Formula & Symmetry & Functional & Largest lasting moment of a d shell in the paramagnet [μB] & Largest instantaneous moment of a d shell [μB] & Mass enhancement of the quasiparticles \\
\hline
orthorhombic Fe2BaPAs & Fmm2, orthorhombic & PBEsol+DMFT & 0.286 & 1.762 & 1.457 \\
orthorhombic MoTaN2 & Pmma, orthorhombic & PBEsol+DMFT & 0.108 & 1.642 & 1.083 \\